DFT results

Stillinger-Weber (force field) run on CdZnS2 [R3m] finished: cell volume per atom = 22.1 Å^3/atom
r2SCAN meta-GGA run on BaV2PdO8 [P-3], +1% biaxial strain in the (11-20) plane finished: static dielectric constant κ = 11.9